First-principles data

compound, symmetry, system, theory, bulk elastic modulus [GPa]
Ni3FeTi4, "P4/mmm, No. 123", -, SevenNet-0 (machine-learned potential), 182
InAl4BAs6, P3m1, -, r2SCAN, 76
PtIn4, Im-3m, -, optB86b-vdW, 55
GaAgClBr3, "P1, No. 1", -, r2SCAN, 8
Cd3Au4Nb2, "P-3m1, No. 164", cell parameters taken from Zr2Au4Cd3, PBEsol, 107
Ga2STe2, Imm2, -, PBEsol, 27
U2Mn, P6/mmm, -, PBEsol, 185
Cu3Li, "Pm-3m, No. 221", -, r2SCAN, 108